DFT results

Compound  System  Functional  Remark  Activation barrier (from the adsorbed state) [eV]  Transition-state energy (relative to the separated reactants) [eV]  Reverse barrier [eV]  Overall barrier (largest rise from any state to a later one) [eV]
amorphous SiO2 with an areal fluorine density of 4.1 atoms/nm²  etch step (*O)3SiF + CF4(g) → (*O)2SiF2 + *OCF3 (CF4 breaking the Si-O back bond), cleavage of the 1.64 Å bond of the Si initially coordinated by F at 1.56 Å and O at 1.61, 1.62 and 1.64 Å, cell area 1.45 nm²  HSE06-D3(BJ)//r²SCAN+rVV10  r2SCAN+rVV10 missed its lab check on barriers; one patch of a glass that a learned potential made; one site of one small amorphous model; the surface is metastable, as it has a lower form  3.65  3.42  4.70  3.65